Calculated properties

At the DFT-HSE06 level, Pb3ZnSSe3 (space group Amm2, No. 38) shows a calculated bandgap energy of 0.99 eV.